Q: What does RPBE on rescaled r2SCAN geometries give for the Cu-Cu pair (Cu on Mo's site) in Mo [Im-3m] (108-site supercell) (remark: not checked against measurements; only an order of magnitude, with no vibrational entropy)?
A: The log₁₀ K$_{eq}$ for the pairing reaction X + Y ⇌ XY at 100 °C (dilute limit, concentrations normalized per host atom) is 3.2 and the log₁₀ K$_{eq}$ for the pairing reaction X + Y ⇌ XY at 400 °C (dilute limit, concentrations normalized per host atom) is 2.1.

Task: estimate the RPBE on rescaled r2SCAN geometries result for the substitutional Cu-S pair (both on Ru sites) in hexagonal elemental ruthenium [No. 194] (supercell size: 96 sites) (remark: not checked against measurements; only an order of magnitude, with no vibrational entropy).
Answer: log₁₀ K$_{eq}$ for the pairing reaction X + Y ⇌ XY at 100 °C (dilute limit, concentrations normalized per host atom) 5.3 and log₁₀ K$_{eq}$ for the pairing reaction X + Y ⇌ XY at 400 °C (dilute limit, concentrations normalized per host atom) 3.2

Q: What does PBEsol on rescaled r2SCAN geometries give for the substitutional Ni-S pair (both on Cu sites) in cubic copper [No. 225] (supercell size: 108 sites) (remark: not checked against measurements; only an order of magnitude, with no vibrational entropy)?
A: The log₁₀ K$_{eq}$ for the pairing reaction X + Y ⇌ XY at 100 °C (dilute limit, concentrations normalized per host atom) is 2.7 and the log₁₀ K$_{eq}$ for the pairing reaction X + Y ⇌ XY at 400 °C (dilute limit, concentrations normalized per host atom) is 2.1.

Q: What does PBEsol on rescaled r2SCAN geometries give for the substitutional-interstitial Ti-H pair (Ti on the Al site) in cubic aluminium [No. 225] (supercell size: 108 sites) (remark: not checked against measurements; only an order of magnitude, with no vibrational entropy)?
A: The log₁₀ K$_{eq}$ for the pairing reaction X + Y ⇌ XY at 100 °C (dilute limit, concentrations normalized per host atom) is 5.3.

Q: What does RPBE on rescaled r2SCAN geometries give for the H-O interstitial pair in cubic columbium [No. 229] (supercell size: 108 sites) (remark: not checked against measurements; only an order of magnitude, with no vibrational entropy)?
A: The log₁₀ K$_{eq}$ for the pairing reaction X + Y ⇌ XY at 100 °C (dilute limit, concentrations normalized per host atom) is 1.0 and the log₁₀ K$_{eq}$ for the pairing reaction X + Y ⇌ XY at 400 °C (dilute limit, concentrations normalized per host atom) is 0.8.